Simulation summary

## InAu2Ni [P4/mmm, no. 123]
DFT-PBEsol results
near-Fermi-level density of states (DOS, window half-width ≈ 0.2 eV): 0.569 states/eV per atom
average electron speed at the Fermi level: 5.829 10⁵ m/s

## Mg4SrRb [F-43m, no. 216], same cell size and shape as BaSrMg4
mBEEF results
remark: doubtful
near-Fermi-level density of states (DOS, window half-width ≈ 0.2 eV): 0.780 states/eV per atom

## Al3Rh2Nb [P4/mmm, no. 123], +2% (001) biaxial strain, out-of-plane dimension fixed
r2SCAN+rVV10 results
near-Fermi-level density of states (DOS, window half-width ≈ 0.2 eV): 0.389 states/eV per atom
strain energy Es: 15.04 meV atom⁻¹
⟨σ∥⟩ (tension positive): 8.105 GPa

## MnSr2O4 [I4/mmm, no. 139]
DFT (LDA) results
remark: not the ground state
near-Fermi-level density of states (DOS, window half-width ≈ 0.2 eV): 0.235 states/eV per atom
spin polarization around the Fermi energy: 94.56 %
largest on-site spin moment: 2.544 μ_B
lab value: ordered moment 2.42 μB (K2NiF4 type, for Mn, along c, neutron diffraction)

## A15 trichromium silicide
WC results
near-Fermi-level density of states (DOS, window half-width ≈ 0.2 eV): 0.692 states/eV per atom

## PtTe [R-3m], +2.4% uniaxial strain along [1-100], other dimensions held
HSE06+D3(BJ) results
near-Fermi-level density of states (DOS, window half-width ≈ 0.2 eV): 0.373 states/eV per atom
average electron speed at the Fermi level: 9.855 10⁵ m/s
strain energy Es: 5.693 meV atom⁻¹
uniaxial tensile stress (negative in compression): 3.499 GPa

## Sn2CdFeSbAs3 [Cm, no. 8]
DFT-PBEsol results
remark: not the ground state
near-Fermi-level density of states (DOS, window half-width ≈ 0.2 eV): 0.643 states/eV per atom
spin polarization around the Fermi energy: -38.66 %
largest on-site spin moment: 2.249 μ_B

## WRuNi2 [P4/mmm]
DFT (LDA) results
near-Fermi-level density of states (DOS, window half-width ≈ 0.2 eV): 0.679 states/eV per atom
average electron speed at the Fermi level: 2.913 10⁵ m/s

## Zn5Si [P-62m, no. 189], same cell size and shape as Cu5Si
HISS+SOC results
remark: doubtful
near-Fermi-level density of states (DOS, window half-width ≈ 0.2 eV): 0.303 states/eV per atom

## ZnCuSrBa [R3m, no. 160], same cell size and shape as BaSrPtZn
DFT (LDA) results
near-Fermi-level density of states (DOS, window half-width ≈ 0.2 eV): 0.736 states/eV per atom

## IrCuGa4 [I422]
DFT-HSE06 results
near-Fermi-level density of states (DOS, window half-width ≈ 0.2 eV): 0.377 states/eV per atom

## VCaO2H [P4/mmm, no. 123]
SOGGA results
remark: not the ground state; doubtful
near-Fermi-level density of states (DOS, window half-width ≈ 0.2 eV): 0.391 states/eV per atom
Hill-averaged shear modulus GH: 93.68 GPa
VRH Young's modulus: 235.8 GPa
elastic stiffness c11: 405.2 GPa
elastic stiffness c12: 143.9 GPa
elastic stiffness c13: 48.14 GPa

## V2C [R-3m], on the lattice of Mo2C
DFT (LDA) results
near-Fermi-level density of states (DOS, window half-width ≈ 0.2 eV): 0.980 states/eV per atom
average electron speed at the Fermi level: 2.027 10⁵ m/s

## Ag3ZnPt4La2 [C222, no. 21]
DFT-HSE06 results
near-Fermi-level density of states (DOS, window half-width ≈ 0.2 eV): 0.276 states/eV per atom

## WRb2OCl5 [I4mm, no. 107]
DFT-r2SCAN results
near-Fermi-level density of states (DOS, window half-width ≈ 0.2 eV): 0.447 states/eV per atom

## Hf3C2 [R3m, no. 160]
DFT-HSE06 results
near-Fermi-level density of states (DOS, window half-width ≈ 0.2 eV): 0.458 states/eV per atom